Formula; Case; Method; Remark; Result
a-InGaZnO4 obtained at a quenching rate of 3 K ps⁻¹; "O atom (bonded to 2 In and 1 Ga; 3.90 Å from the defect) at interstitial H (charge -1; as H on metal; nearest metals In at 1.8 Å, Zn at 2.5 Å, Ga at 2.9 Å, In at 3.1 Å and Ga at 3.1 Å)"; HSE06 on r2SCAN geometries; "such values missed their lab check; a learned potential made the glass; usually not the lowest form at this charge; includes a lasting rearrangement of the glass"; quadrupole coupling C_Q of ¹⁷O 4.35 MHz
TiN(111), with a full layer of NH in the places of the next N; "C atom (in C6H18N3Ti; bonded to 3 H and N; one of 2 alike) of the adsorbed product of the step N-Ti(NEtMe)3* + NH3 → N-Ti(NH2)(NEtMe)2* + HNEtMe (earlier: Ti(NEtMe)4 binds at N-H and loses NEtMe as HNEtMe), coverage 1.08 per nm²"; r2SCAN on r2SCAN+rVV10 geometries; "an idealized termination; the product may have lower forms; the hole is probably overscreened in this small cell"; "Bader charge of C (with the core hole, counting its charge) -0.76 e; adsorbate's gain of Bader electrons with the core hole (which overstates the charge transfer) 0.46"
c-indium oxide; zinc-for-indium substitution neighboring a titanium-for-indium substitution (Zn_In–Ti_In), charge +1, spin 1/2, on the In site with 6 O at a mean 2.19 Å and the In site with 6 O at a mean 2.19 Å, about C1 symmetry, nucleus: In with 6 O at 2.12 to 2.26 Å, 2.26 Å from the atom with the most spin; PBEsol on HSE06 geometries; "a lower, rearranged state exists; the isotropic part lacks core polarization"; "isotropic ¹¹⁵In hyperfine coupling a -56.8 MHz; axial ¹¹⁵In hyperfine coupling b (A∥ = a + 2b) -1.79 MHz"
Si–Si scission by aqueous NH4⁺/HF2⁻ in SiH2F-SiH3 (Si cluster model); associative route in 1 M pre-associated etchant with 3 extra explicit solvent waters; LC-ωPBE-D3(BJ)/SMD//B3LYP-D4; this method missed its lab check; Gibbs energy of the product complex relative to the separated reactants (25 °C) -107.0 kJ/mol